| Compound | Case | Functional | Remark | ¹⁷O quadrupolar coupling constant C_Q [MHz] |
|---|---|---|---|---|
| amorphous InGaZnO4 generated with a cooling rate of 270 K/ps | O atom (bonded to 1 In and 2 Ga; 2.93 Å from the defect) at interstitial H (charge -1; as H on metal; nearest metals In at 1.7 Å, Zn at 3.0 Å, Ga at 3.2 Å, Zn at 3.4 Å and Zn at 3.5 Å) | HSE06 on r2SCAN geometries | such values missed their lab check; a learned potential made the glass; usually not the lowest form at this charge | 4.00 |